First-principles data

| compound | space group | system | theory | remark | result |
|---|---|---|---|---|---|
| reaction MoO(acac)2(OH)* → MoO(acac)2* + OH* on Mo(111) | - | acac: acetylacetonate | r2SCAN+rVV10//rev-vdW-DF2 | the same calculation in rev-vdW-DF2 missed its lab check; close to its periodic image, so may depend on the cell's size | transition-state energy relative to the adsorbed reactant 0.43 eV |
| MgZn3Se4 | P-43m | interstitial K, an ordered alloy, in the growth that favours it most, with chemical potentials relative to the elements of -1.4 eV for K | r2SCAN with HSE06 band edges | a lower state may be missing; not checked against measurements | defect formation energy ΔHD,q (q = +1, EF = EV) 1.04 eV; defect formation energy with EF halfway between the VBM and CBM 2.36 eV |
| a-InGaZnO4 | - | O atom (bonded to 1 In, 1 Ga and 1 Zn; 2.69 Å from the defect) at an O vacancy holding one H (charge -1; as H on metal; the missing O was bonded to 2 In and 1 Zn; nearest metals In at 1.8 Å, In at 1.9 Å, Zn at 2.2 Å, Ga at 2.8 Å and Ga at 3.0 Å) | LAK on r2SCAN geometries | such values missed their lab check; a learned potential made the glass; the structure isn't a minimum in HSE06; it may ionize in a larger cell; metals trap two of the electrons, and in HSE06 such forms are almost never as stable as charge +1 | C_Q (e²qQ/h) of ¹⁷O 3.57 MHz |
| solid Mn2(C9H20N3)2(hmds)2 (C9H20N3 has SMILES CCN(CC)C(=[N-])N(CC)CC) | - | molecular crystal, sp. gr. P-1, Z(primitive) = 2 | rev-vdW-DF2 | the crystal's bond lengths may be wrong, to judge by measurements | crystal density 1.175 g/cm^3 |